| compound | system | theory | remark | q_Bader(attacked W) [e] | Bader charge of the leaving oxygen [e] | Bader charge on the N atom of the molecule [e] | net atomic charge of the transferred H from Bader analysis [e] |
|---|---|---|---|---|---|---|---|
| WO₃ in the amorphous state | reaction W-O + NH3 → W-NH2 + H-O of one molecule with one W-O bond, at one 1.69 Å bond picked as typical, with the attacked W bonded to 6 O, and the leaving O to 1 W, at the transition state | r2SCAN+rVV10 | a learned potential made the glass; its cells are open ones, with large voids; the attacked bond doesn't fully break | 2.97 | -1.02 | -1.25 | 0.62 |